seleninyl difluoride in P2$_{1}$/m (pressurized to 4 GPa) was studied in r²SCAN+D3(BJ), where its lowest optical phonon frequency at Γ (imaginary shown as negative) equals 89.65 1/cm.
SrLa$_{2}$O$_{2}$F$_{4}$ in I4/mmm was studied in r2SCAN, where its lowest optical phonon frequency at Γ (imaginary shown as negative) equals 32.53 1/cm.
Within PBEsol, Ba$_{2}$TlVO$_{6}$ in I4/m is found to have a lowest optical phonon frequency at Γ (imaginary shown as negative) of 33.02 1/cm, a mean electronic dielectric constant ε$_{∞}$ of 7.114 and a zero-frequency electronic refractive index (directional average) of 2.667.
BaPdAs$_{2}$ in Cmcm was studied in r2SCAN, where its lowest optical phonon frequency at Γ (imaginary shown as negative) equals 41.93 1/cm.
TiZn6Rh in Fm-3m was studied in PET-OMat-S (machine-learned potential), where its lowest optical phonon frequency at Γ (imaginary shown as negative) equals 85.58 1/cm.
Within HSE06, Cs$_{2}$SeCl$_{4}$Br$_{2}$ in I4/mmm is found to have a lowest optical phonon frequency at Γ (imaginary shown as negative) of 33.04 1/cm.
Within r2SCAN, LaCuAs in P6$_{3}$/mmc is found to have a lowest optical phonon frequency at Γ (imaginary shown as negative) of 88.85 1/cm.
Within r2SCAN, Fe$_{7}$NiN$_{2}$ in I4/mmm is found to have a lowest optical phonon frequency at Γ (imaginary shown as negative) of 95.94 1/cm.
Within SOGGA11, wurtzite BP in P63mc (-3.6% uniaxial strain along [0001]) is found to have a lowest optical phonon frequency at Γ (imaginary shown as negative) of 186.9 1/cm, a mean electronic dielectric constant ε$_{∞}$ of 9.474, a zero-frequency electronic refractive index (directional average) of 3.078 and an extraordinary minus ordinary refractive index of 0.013. As measured, unstrained BP (F-43m) has a refractive index of 3.32 (at 488 nm, 298 K, Brewster angle). As measured, unstrained BP (zinc-blende, F-43m) has an electronic permittivity of 8.2.
Mo3S3Se2Te in Cm (+0.75% biaxial strain in the (001) plane) was studied in rVV10, where its lowest optical phonon frequency at Γ (imaginary shown as negative) equals 88.73 1/cm.
TiZnAl in P$\bar{6}$m2 (in the TiZnGa lattice) was studied in SevenNet-l3i5 (machine-learned potential), where its lowest optical phonon frequency at Γ (imaginary shown as negative) equals 126.0 1/cm.
ZrCu2Ni2Ga in Imm2 was studied in HSE06, where its lowest optical phonon frequency at Γ (imaginary shown as negative) equals 52.35 1/cm.
AgGaCl$_{3}$Br in P1 (+2% strain applied along the [100] axis) was studied in HISS, where its lowest optical phonon frequency at Γ (imaginary shown as negative) equals 23.59 1/cm.
Within PBEsol, Ti$_{2}$PtSi$_{2}$ in P4/mbm is found to have a lowest optical phonon frequency at Γ (imaginary shown as negative) of 83.45 1/cm.
bismuth selenide chloride in P2$_{1}$/m was studied in HSE06+D3(BJ), where its lowest optical phonon frequency at Γ (imaginary shown as negative) equals 37.21 1/cm.
Mg2Y3Sc in P4/mmm was studied in r2SCAN, where its lowest optical phonon frequency at Γ (imaginary shown as negative) equals 73.91 1/cm.
Within PET-MAD-S 1.6 (machine-learned potential), TaWPd$_{2}$ in P4mm is found to have a lowest optical phonon frequency at Γ (imaginary shown as negative) of 121.2 1/cm.
Ag2CdHfSe2Te2 in Fmm2 was studied in r2SCAN, where its lowest optical phonon frequency at Γ (imaginary shown as negative) equals 26.93 1/cm.
Mo2PtNi in Cmmm was studied in PBEsol, where its lowest optical phonon frequency at Γ (imaginary shown as negative) equals 78.67 1/cm.
Within r2SCAN, MoN in P63/mmc (+2.4% biaxial strain in the (11-20) plane, other dimensions held) is found to have a lowest optical phonon frequency at Γ (imaginary shown as negative) of 94.05 1/cm.
Pb$_{2}$F$_{2}$ClBr in P4mm was studied in PBEsol, where its lowest optical phonon frequency at Γ (imaginary shown as negative) equals 40.70 1/cm, its mean electronic dielectric constant ε$_{∞}$ equals 5.141 and its zero-frequency electronic refractive index (directional average) equals 2.267.
Within LDA, Sn2S3 in R-3m is found to have a lowest optical phonon frequency at Γ (imaginary shown as negative) of 62.00 1/cm.
Cr$_{6}$PdPtN$_{2}$ in Fm$\bar{3}$m ([001]–[110] shear strain: +4.5%) was studied in SevenNet-l3i5 (machine-learned potential), where its lowest optical phonon frequency at Γ (imaginary shown as negative) equals -132.5 1/cm.
Within HSE06+D3, TeP$_{2}$O$_{6}$F$_{2}$ in P$\bar{3}$ (biaxial ε$_{∥}$ = +1%, (0001) plane) is found to have a lowest optical phonon frequency at Γ (imaginary shown as negative) of 38.60 1/cm.